| compound | system | method | formation enthalpy [eV] |
|---|---|---|---|
| wurtzite AlP | Va<sub>P</sub><sup>×</sup> center, supercell of 36 atoms, under phosphorus-rich conditions | PET-OMat-S (machine-learned potential) | 3.85 |